Task: estimate the DFT-r2SCAN result for Al6Na8H2Si6O27 (P1).
Answer: mass density 2.36 g/cm³ and E_coh 5.56 eV per atom

Q: What does DFT-r2SCAN give for IrRhO4 (Cmmm)?
A: The cell volume per atom is 11 Å³/atom.

Q: What does r2SCANh give for CsAg2PaTe2S2 (C2/m)?
A: The net magnetic moment μ is 0.0 Bohr magnetons per atom.

Q: What does DFT-r2SCAN give for In2SiO5 (Pnnm)?
A: The bulk modulus is 114 GPa.

Task: estimate the the study of adsorption in HSE06 (starting from r2SCAN+rVV10's structures) result for the (100) face of PdAlGe2Ir2Te3 (P21/c).
Answer: CO adsorption energy (HSE06) -1.91 eV

Q: What does DFT-HSE06 give for Zn2Mg5As2Te4 (P-3m1)?
A: The calculated lowest direct bandgap is 1.65 eV.

Task: estimate the r2SCAN+rVV10 result for Nb3MoTe2 (P4mm).
Answer: bulk modulus 72 GPa

Q: What does r2SCAN0 give for SrPtF6 (R-3)?
A: The calculated lowest direct bandgap is 6.35 eV, the mass density is 5.13 g/cm³ and the formation energy with respect to competing phases is 28 meV atom⁻¹.

Task: estimate the r2SCAN+rVV10 result for Ba4InC6H4 (P-3m1).
Answer: formation energy from the elements -0.3 eV per atom

Q: What does r2SCAN+rVV10 give for TiPb2S4 (Pbam)?
A: The calculated band gap Eg is 0.7 eV.

Task: estimate the r2SCAN+rVV10 result for Be3ReO3HN2 (Pm).
Answer: cell volume per atom 8 Å³/atom

Q: What does DFT-HSE06 give for Ti4SrBa3O12 (I4mm)?
A: The calculated band gap Eg is 3.3 eV.

Q: What does DFT-r2SCAN give for AgTi2C (P-3m1)?
A: The calculated band gap Eg is 0.0 eV.

Task: estimate the DFT-r2SCAN result for the (100) face of NbNiSr2O6 (I4/m).
Answer: surface formation energy 1.3 J/m²

Task: estimate the DFT-r2SCAN result for the (0001) face of covellite CuS.
Answer: surface formation energy 0.5 J/m²

Task: estimate the HSE06+D3 result for SrLaPTe (P4/nmm).
Answer: calculated lowest direct bandgap 0.64 eV, mass density 5.25 g/cm³ and formation energy with respect to competing phases 104 meV atom⁻¹

Q: What does r2SCAN+U+rVV10 give for W3Bi2O12 (P63)?
A: The formation energy from the elements is -1.9 eV per atom.

Q: What does DFT-r2SCAN give for Al3IrNb2 (P63/mmc)?
A: The formation energy from the elements is -0.7 eV per atom.

Q: What does DFT-r2SCAN give for orthorhombic CoMnGe?
A: The shear modulus is 65 GPa and the Young's modulus E is 170 GPa.

Q: What does DFT-r2SCAN give for FeMn4BaGe2Sb (P4/nmm) (remark: the magnetic order is undecided)?
A: The largest local moment is 4.09 μB, the net magnetization is 0.58 T, the magnitude of the spin polarization at the Fermi level is 50 % and the energy change from FM to the most stable non-FM ordering is -71 meV per magnetic atom.

Q: What does r2SCAN+rVV10 give for CrTa2Re2O15 (C2)?
A: The cell volume per atom is 14 Å³/atom.

Q: What does DFT (LDA) give for interstitial H in TaGeAs (P4/nmm)?
A: The binding energy of a single interstitial H atom is -1.12 eV, the relaxation volume of one H interstitial is 3.8 Å3 and the change in total magnetization of the cell upon insertion of one H atom is 0.00 μB.

Q: What does DFT-r2SCAN give for ordered YGe0.75Si0.25 (Pmm2)?
A: The mass density is 5.56 g/cm³, the formation energy with respect to competing phases is 5 meV atom⁻¹, the E_coh is 5.05 eV per atom and the electronic DOS g(EF) is 0.44 per eV per atom.

Task: estimate the r2SCAN+rVV10 result for RbTaV2O8 (P2/c).
Answer: mass density 5.38 g/cm³, formation energy with respect to competing phases 63 meV atom⁻¹ and E_coh 6.17 eV per atom